Calculations on a Zn atom (neighbours O at 2.00, 2.01, 2.07, 2.11 and 2.16 Å; nearest metal In at 2.81 Å) in non-crystalline In–Ga–Zn oxide with [In]:[Ga]:[Zn] = 4:1:1 (defect-free, quenched sample 3) with r²SCAN ΔSCF (remark: not checked against measurements; a learned potential made the glass) yield a XPS chemical shift ΔEb of the Zn 2p level relative to its mean in the defect-free film of 0.05 eV. With r²SCAN ΔSCF, we obtain for a Zn atom (neighbours O at 1.87, 1.97, 1.98 and 2.01 Å; nearest metal Zn at 2.85 Å) in non-crystalline In–Ga–Zn oxide with [In]:[Ga]:[Zn] = 3:1:2 (defect-free, quenched sample 5) (remark: not checked against measurements; a learned potential made the glass) a XPS chemical shift ΔEb of the Zn 2p level relative to its mean in the defect-free film of 0.01 eV. With LAK ΔSCF on r²SCAN geometries, we obtain for a Zn atom (with a share of the trapped electrons; neighbours O at 1.87 and 2.07 Å; H at 2.20 Å; nearest metal Ga at 2.32 Å; 1.87 Å from the defect) at an O vacancy holding one H (charge -1; as H on metal; the missing O was bonded to 1 Ga and 2 Zn; nearest metals Zn at 1.9 Å, Ga at 2.0 Å, Zn at 2.1 Å, Ga at 2.6 Å and Zn at 2.9 Å) in non-crystalline InGaZnO4 (remark: not checked against measurements; a learned potential made the glass; metals trap two of the electrons, and in HSE06 such forms are almost never as stable as charge +1; includes a lasting rearrangement of the glass; without the cell's charged background, about 0.2 eV higher per unit of positive charge) a XPS chemical shift ΔEb of the Zn 2p level relative to its mean in the defect-free film of 0.40 eV. With r²SCAN ΔSCF, we obtain for a Zn atom (neighbours O at 1.94, 1.99 and 2.01 Å; H at 1.69 Å; nearest metal Zn at 2.59 Å; 1.69 Å from the defect) at interstitial H (charge -1; as H on metal; nearest metals Zn at 1.7 Å, Zn at 1.7 Å, Zn at 2.6 Å, Ga at 2.6 Å and Zn at 3.4 Å) in gallium zinc oxide (amorphous, 1 Ga per 2 Zn) (remark: not checked against measurements; a learned potential made the glass; usually not the lowest form at this charge; without the cell's charged background, about 0.2 eV higher per unit of positive charge) a XPS chemical shift ΔEb of the Zn 2p level relative to its mean in the defect-free film of -0.37 eV. With r²SCAN ΔSCF, we obtain for a Zn atom (neighbours O at 1.91, 1.91 and 1.98 Å; H at 1.74 Å; nearest metal Zn at 3.03 Å; 1.74 Å from the defect) at an O vacancy holding one H (charge +1; as H on metal; the missing O was bonded to 3 In and 1 Zn; nearest metals Zn at 1.9 Å, In at 2.1 Å, In at 2.5 Å, In at 2.6 Å and Zn at 3.5 Å) in non-crystalline In–Ga–Zn oxide with [In]:[Ga]:[Zn] = 2:1:1 (remark: not checked against measurements; a learned potential made the glass; without the cell's charged background, about 0.2 eV higher per unit of positive charge) a XPS chemical shift ΔEb of the Zn 2p level relative to its mean in the defect-free film of 0.25 eV. Calculations on a Zn atom (neighbours O at 1.93, 1.96 and 2.00 Å; H at 1.72 Å; nearest metal Zn at 2.65 Å; 1.72 Å from the defect) at interstitial H (charge -1; as H on metal; nearest metals Zn at 1.7 Å, Zn at 1.9 Å, Zn at 2.3 Å, Zn at 2.6 Å and Zn at 3.1 Å) in indium zinc oxide (amorphous, 1 In per 5 Zn) with r²SCAN ΔSCF (remark: not checked against measurements; a learned potential made the glass; usually not the lowest form at this charge; without the cell's charged background, about 0.2 eV higher per unit of positive charge) yield a XPS chemical shift ΔEb of the Zn 2p level relative to its mean in the defect-free film of 0.26 eV. With r²SCAN ΔSCF, we obtain for O-site N (NO) in zinc(II) oxide (charge -1, atom: Zn with 1 N at 1.91 Å and 3 O at 2.01 to 2.02 Å, 1.9 Å from the defect) (remark: such values missed their lab check, which had only other elements) an EB(Zn 2p) − EB(Zn 2p, perfect crystal) of -0.97 eV, an initial-state term of ΔEB(Zn 2p) (defective minus perfect crystal) of -0.67 eV and a final-state contribution to the Zn 2p core-level shift relative to the perfect crystal of -0.30 eV. With r²SCAN ΔSCF, we obtain for the nearest metal to an H on metal at interstitial H (charge -1) in gallium zinc oxide (amorphous, 1 Ga per 1 Zn) (remark: not checked against measurements; a learned potential made the glass; without the cell's charged background, about 0.2 eV higher per unit of positive charge; some sites include a lasting rearrangement of the glass; most sites probably have a lower form) a mean Zn 2p core-level binding-energy shift over 6 Zn sites (relative to the Zn mean in the defect-free film) of -0.03 eV, a lowest Zn 2p binding energy shift among 6 Zn sites with respect to the Zn average in the defect-free film of -0.52 eV and a Zn 2p core-level binding energy shift relative to the Zn average in the defect-free film (maximum over 6 sites where the atom is Zn) of 0.40 eV.